{"formula": "InAl3O6", "sg": "Cm", "xc": "PBE", "average distance from the In site to its 4 nearest neighbors [Å]": 2.005}
{"formula": "RbInBr4", "sg": "P2_1/c", "xc": "PBEsol", "average distance from the In site to its 4 nearest neighbors [Å]": 2.660}
{"formula": "ordered In0.25Al0.75As", "sg": "Pm", "xc": "PBE", "average distance from the In site to its 4 nearest neighbors [Å]": 2.632}
{"formula": "Ga2InAs2Sb", "sg": "Cm", "xc": "PBE", "average distance from the In site to its 4 nearest neighbors [Å]": 2.718}
{"formula": "GaIn2BN4", "sg": "Pm", "xc": "PBE", "average distance from the In site to its 4 nearest neighbors [Å]": 2.124}
{"formula": "ordered In0.75Al0.25N", "sg": "Pm", "xc": "PBE", "average distance from the In site to its 4 nearest neighbors [Å]": 2.174}
{"formula": "ScInO3", "sg": "C2/m", "xc": "PBEsol", "average distance from the In site to its 4 nearest neighbors [Å]": 2.111}
{"formula": "ordered In0.75Al0.25P", "sg": "Cm", "xc": "r2SCAN", "average distance from the In site to its 4 nearest neighbors [Å]": 2.546}